Simulation summary

According to HSE06, N at an interstitial site (N_i) in corundum (Al2O3) (total magnetization (μB): 1 for q = +2, 2 for q = +1) (remark: the same atoms are lower as another defect; such values missed their lab check) has a relaxation energy (charge +2, from the geometry of charge +1) of 2.41 eV.
At the HSE06 level, the Mg–H complex (Mg_Al–H_i) in AlN (total magnetic moment 0 μB for q = 0 and 1 μB for q = -1, metastable configuration at q = -1) (remark: one charge is never the lowest (negative U); from an extrapolated curve; such values missed their lab check) shows a relaxation energy (charge -1, from the geometry of charge 0) of 2.10 eV.
At the DD-r2SCAN level, Be on Ga's site next to Sc on Ga's site in wurtzite GaN (space group P63mc) (net spin 1 μB at charge 0 and 0 μB at charge -1) (remark: from an extrapolated curve; such values missed their lab check) shows a relaxation energy (charge 0, from the geometry of charge -1) of 1.12 eV and a Huang Rhys factor (charge 0, from the geometry of charge -1) of 29.
At the HSE06 level, a N-for-O substitution (NO) in ferroelectric orthorhombic HfO2 (O site, CN = 3 (Hf), d_avg = 2.10 Å, M = 0 μB (q = +3), 1 μB (q = +2)) (remark: it has rearranged away from the named sites; a lower electronic state was found; such values missed their lab check) shows a relaxation energy (charge +3, from the geometry of charge +2) of 2.33 eV and a relaxation energy (charge +2, from the geometry of charge +3) of 3.84 eV.